[HSE06 with spin–orbit coupling] Zn0.0625Cd0.9375Se/Cd0.3125Mg0.6875Se on GaSb(001): band offset CBM(second layer) − CBM(first layer) = 0.761 eV, band offset VBM(first layer) − VBM(second layer) = 0.443 eV, computed band gap of the first layer = 1.40 eV, computed band gap of the second layer = 2.61 eV
[HSE06 with spin–orbit coupling] In0.75Ga0.25As0.8125Sb0.1875/In0.75Al0.25As0.75Sb0.25, pseudomorphic on InAs(001): band offset CBM(second layer) − CBM(first layer) = 0.298 eV, band offset VBM(first layer) − VBM(second layer) = 0.0919 eV, computed band gap of the first layer = 0.164 eV, computed band gap of the second layer = 0.554 eV
[HSE06 with spin–orbit coupling] In0.3125Ga0.6875As/Al0.25Ga0.75As on In0.125Ga0.875As(001): band offset CBM(second layer) − CBM(first layer) = 0.453 eV, band offset VBM(first layer) − VBM(second layer) = 0.199 eV, computed band gap of the first layer = 0.848 eV, computed band gap of the second layer = 1.50 eV
[HSE06 with spin–orbit coupling] CdSe/Hg0.25Cd0.5625Mg0.1875Se on Zn0.125Cd0.875Se(001): band offset CBM(second layer) − CBM(first layer) = -0.114 eV, band offset VBM(first layer) − VBM(second layer) = -0.00880 eV, computed band gap of the first layer = 1.37 eV, computed band gap of the second layer = 1.25 eV
[HSE06 with spin–orbit coupling] Ga0.125In0.875As/In0.4375Al0.5625As0.875Sb0.125, pseudomorphic on GaSb(001): band offset CBM(second layer) − CBM(first layer) = 0.675 eV, band offset VBM(first layer) − VBM(second layer) = 0.0448 eV, computed band gap of the first layer = 0.218 eV, computed band gap of the second layer = 0.938 eV
[HSE06 with spin–orbit coupling] GaSb0.75As0.25/Al0.75In0.25As, pseudomorphic on InP(001): band offset CBM(second layer) − CBM(first layer) = 0.148 eV, band offset VBM(first layer) − VBM(second layer) = 0.971 eV, computed band gap of the first layer = 0.634 eV, computed band gap of the second layer = 1.75 eV
[HSE06 with spin–orbit coupling] ZnSe/MgS, pseudomorphic on GaAs(110): band offset CBM(second layer) − CBM(first layer) = 0.597 eV, band offset VBM(first layer) − VBM(second layer) = 1.62 eV, computed band gap of the first layer = 2.32 eV, computed band gap of the second layer = 4.53 eV
[HSE06 with spin–orbit coupling] Ga0.125In0.875As/In0.1875Al0.8125As0.5625Sb0.4375, pseudomorphic on In0.625Al0.375As(001): band offset CBM(second layer) − CBM(first layer) = 1.12 eV, band offset VBM(first layer) − VBM(second layer) = 0.0753 eV, computed band gap of the first layer = 0.362 eV, computed band gap of the second layer = 1.55 eV
[HSE06 with spin–orbit coupling] In0.3125Ga0.6875As0.1875Sb0.8125/In0.375Al0.625As0.375Sb0.625 on GaSb(001): band offset CBM(second layer) − CBM(first layer) = 0.495 eV, band offset VBM(first layer) − VBM(second layer) = 0.405 eV, computed band gap of the first layer = 0.292 eV, computed band gap of the second layer = 1.19 eV
[HSE06 with spin–orbit coupling] Ga0.375In0.625As/In0.3125Al0.6875As0.5P0.5, pseudomorphic on InP(001): band offset CBM(second layer) − CBM(first layer) = 0.735 eV, band offset VBM(first layer) − VBM(second layer) = 0.404 eV, computed band gap of the first layer = 0.536 eV, computed band gap of the second layer = 1.67 eV
[HSE06 with spin–orbit coupling] Ga0.8125In0.1875As/Al0.5In0.5P, pseudomorphic on GaAs(001): band offset CBM(second layer) − CBM(first layer) = 0.324 eV, band offset VBM(first layer) − VBM(second layer) = 0.841 eV, computed band gap of the first layer = 1.03 eV, computed band gap of the second layer = 2.20 eV
[HSE06 with spin–orbit coupling] Al0.25In0.75As/Ga0.0625In0.9375P, pseudomorphic on InP(001): band offset CBM(second layer) − CBM(first layer) = 0.123 eV, band offset VBM(first layer) − VBM(second layer) = 0.364 eV, computed band gap of the first layer = 0.878 eV, computed band gap of the second layer = 1.36 eV